Formula, Symmetry, System, Theory, Basal-plane resistivity due to electron-phonon scattering at 300 K [micro-ohm cm], e-ph resistivity at 300 K (I ∥ c) [micro-ohm cm], Electron-phonon coupling parameter, Mean free path le of conduction electrons at 300 K [nm]
Ti3SiN2, P63/mmc, -, DFT (r2SCAN), 49.45, 61.99, 0.520, 3.517
AuPd₃Zn₄, P4/mmm, -, DFT (r2SCAN), 9.471, 6.723, 0.359, 16.59
B₂Ta₂V, P4/mbm, lattice fixed to that of VMo₂B₂, DFT-PBEsol, 7.616, 5.198, 0.146, 21.54
Cu₃Pd, I4/mmm, -, DFT-PBEsol, 2.281, 1.923, 0.098, 41.38
C₂V₂W, R3m, -, DFT (r2SCAN), 34.56, 25.56, 0.889, 2.554
GaInTe₂, P4/mmm, under 1.5 GPa pressure, DFT (r2SCAN), 26.56, 26.97, 0.925, 6.370
AsRu₂SiY, I4mm, -, DFT (r2SCAN), 19.75, 9.125, 0.259, 10.80
CuRh2, P-3m1, on the lattice of IrRh2, DFT-PBEsol, 8.137, 8.547, 0.288, 7.797
InIr₃, I4/mmm, -, DFT (r2SCAN), 27.71, 62.67, 0.499, 8.287
C₄Ti₃W, R3̄m, -, DFT-PBEsol, 31.57, 25.66, 0.615, 6.253
Ge₂Mo₃Nb₃Si, P6̄2m, -, DFT (r2SCAN), 100.2, 40.59, 0.345, 4.849
Mo₂Nb₄Ti₃, P3̄m1, -, DFT (r2SCAN), 56.84, 63.00, 0.940, 1.649
NiPRh, P4/nmm, -, DFT-PBEsol, 15.58, 17.48, 0.143, 19.72
MoPt₅, P6̄2m, -, DFT (r2SCAN), 43.77, 93.22, 0.654, 2.029
CGaTi₂, R3m, -, DFT (r2SCAN), 10.60, 102.2, 0.181, 12.90
InGeAlTe3, P3m1, -, DFT (r2SCAN), 114.1, 88.16, 0.466, 7.124